Simulation summary

When an O atom (bonded to 3 In; 2.86 Å from the defect) at interstitial H (charge -1; as a hydroxyl; nearest metals In at 2.6 Å, In at 2.7 Å, In at 2.8 Å, In at 2.8 Å and In at 2.9 Å) in amorphous In2O3 (a-In2O3) is calculated with LAK on r2SCAN geometries (remark: such values missed their lab check; a learned potential made the glass; metals trap two of the electrons, and in HSE06 such forms are almost never as stable as charge +1; includes a lasting rearrangement of the glass), the C_Q (e²qQ/h) of ¹⁷O is 2.20 MHz.
When an O atom (bonded to 1 In and 3 Zn; 3.94 Å from the defect) at interstitial H (charge -1; as a hydroxyl; nearest metals Zn at 2.5 Å, Zn at 2.6 Å, Zn at 2.7 Å, Zn at 2.7 Å and Zn at 2.8 Å) in amorphous In-Zn oxide (In:Zn = 1:3) is calculated with HSE06 on r2SCAN geometries (remark: such values missed their lab check; a learned potential made the glass; it may ionize in a larger cell; metals trap two of the electrons, and in HSE06 such forms are almost never as stable as charge +1; includes a lasting rearrangement of the glass), the C_Q (e²qQ/h) of ¹⁷O is -1.47 MHz.
We ran LAK on r2SCAN geometries on an O atom (bonded to 2 In and 2 Zn; 3.35 Å from the defect) at interstitial H (charge +1; as a hydroxyl; nearest metals Zn at 2.3 Å, Zn at 2.4 Å, Zn at 2.6 Å, Zn at 2.6 Å and Zn at 2.6 Å) in a-InZnO (In:Zn = 1:2) (remark: such values missed their lab check; a learned potential made the glass) and found that its C_Q (e²qQ/h) of ¹⁷O is 2.30 MHz.
When an O atom (bonded to 2 In and 1 Ga; 2.54 Å from the defect) at an O vacancy with one H 2.4 Å away (charge -1; as H on metal; the missing O was bonded to 3 Ga; the metals nearest to the vacant site are Ga at 1.4 Å, Zn at 2.0 Å, Ga at 2.3 Å, Zn at 3.0 Å and Ga at 3.2 Å) in amorphous indium gallium zinc oxide with an atomic ratio of In:Ga:Zn = 1:2:1 is calculated with LAK on r2SCAN geometries (remark: such values missed their lab check; a learned potential made the glass; metals trap two of the electrons, and in HSE06 such forms are almost never as stable as charge +1), the C_Q (e²qQ/h) of ¹⁷O is 5.05 MHz.
When an O atom (neighbours Ga at 1.89 Å (which has 4 O), Ga at 1.92 Å (4 O), Ga at 1.93 Å (5 O); 2.17 Å from the defect) at an O vacancy holding one H (charge +1; as H on metal; the missing O was bonded to 3 Ga; nearest metals Ga at 1.9 Å, Ga at 2.0 Å, Ga at 2.4 Å, Ga at 2.8 Å and Ga at 3.6 Å) in amorphous Ga2O3 is calculated with DFT (r2SCAN) (remark: such values missed their lab check; a learned potential made the glass), the C_Q (e²qQ/h) of ¹⁷O is 6.48 MHz and the ηQ is 0.13.
When an O atom (bonded to 1 In and 2 Ga at 1.85 to 2.20 Å) in amorphous In-Ga-Zn oxide (In:Ga:Zn = 2:3:1) (defect-free, quenched sample 4) is calculated with HSE06 on r2SCAN geometries (remark: such values missed their lab check; a learned potential made the glass), the C_Q (e²qQ/h) of ¹⁷O is -4.98 MHz.
We ran LAK on r2SCAN geometries on an O atom (bonded to 4 In; 3.23 Å from the defect) at an O vacancy with one H 2.1 Å away (charge -1; as H on metal; the missing O was bonded to 2 In and 1 Ga; the metals nearest to the vacant site are Ga at 1.6 Å, In at 2.0 Å, In at 2.2 Å, In at 3.7 Å and Ga at 3.7 Å) in a-InGaO (In:Ga = 1:1) (remark: such values missed their lab check; a learned potential made the glass; it may ionize in a larger cell; metals trap two of the electrons, and in HSE06 such forms are almost never as stable as charge +1) and found that its C_Q (e²qQ/h) of ¹⁷O is -1.61 MHz.
When an O atom (bonded to 4 In; 3.07 Å from the defect) at interstitial H (charge -1; as a hydroxyl; nearest metals Zn at 2.5 Å, Zn at 2.6 Å, Zn at 2.6 Å, Ga at 2.7 Å and In at 2.7 Å) in amorphous In-Ga-Zn oxide (In:Ga:Zn = 2:1:3) is calculated with HSE06 on r2SCAN geometries (remark: such values missed their lab check; a learned potential made the glass; it may ionize in a larger cell; metals trap two of the electrons, and in HSE06 such forms are almost never as stable as charge +1), the C_Q (e²qQ/h) of ¹⁷O is 2.75 MHz.
We ran DFT (r2SCAN) on an O atom (bonded to 3 In; to 4 In without the defect; 2.80 Å from the defect) at an O vacancy (charge +2; the missing O was bonded to 2 In and 1 Ga; nearest metals In at 2.0 Å, In at 2.3 Å, Ga at 2.5 Å, In at 3.1 Å and In at 3.4 Å) in amorphous In-Ga-Zn oxide (In:Ga:Zn = 2:1:1) (remark: such values missed their lab check; a learned potential made the glass; includes a lasting rearrangement of the glass) and found that its C_Q (e²qQ/h) of ¹⁷O is 3.94 MHz and its ηQ is 0.58.
When an O atom (bonded to 1 In and 2 Ga; to 1 In and 3 Ga without the defect; 2.70 Å from the defect) at an O vacancy holding two H (charge 0; as two H on metals; the missing O was bonded to 3 Ga; nearest metals Ga at 2.0 Å, Ga at 2.1 Å, Ga at 2.5 Å, Ga at 3.4 Å and In at 3.5 Å) in amorphous In-Ga oxide (In:Ga = 1:5) is calculated with HSE06 on r2SCAN geometries (remark: such values missed their lab check; a learned potential made the glass), the C_Q (e²qQ/h) of ¹⁷O is 6.25 MHz.
We ran LAK on r2SCAN geometries on an O atom (bonded to 3 In and 1 Zn; 3.60 Å from the defect) at an O vacancy (charge +2; the missing O was bonded to 4 In; nearest metals In at 2.2 Å, In at 2.3 Å, In at 2.4 Å, In at 2.8 Å and Zn at 3.2 Å) in a-InZnO (In:Zn = 1:1) (remark: such values missed their lab check; a learned potential made the glass) and found that its C_Q (e²qQ/h) of ¹⁷O is 2.22 MHz.
We ran DFT (r2SCAN) on an O atom (bonded to 1 In, 1 Ga and 2 Zn; 3.67 Å from the defect) at an O vacancy with one H 4.0 Å away (charge -1; as H on metal; the missing O was bonded to 2 In and 2 Zn; the metals nearest to the vacant site are Ga at 1.6 Å, In at 1.6 Å, Zn at 2.1 Å, Ga at 3.2 Å and Zn at 3.4 Å) in amorphous indium gallium zinc oxide with an atomic ratio of In:Ga:Zn = 3:1:1 (remark: such values missed their lab check; a learned potential made the glass; it may ionize in a larger cell; metals trap two of the electrons, and in HSE06 such forms are almost never as stable as charge +1) and found that its C_Q (e²qQ/h) of ¹⁷O is -2.56 MHz and its ηQ is 0.34.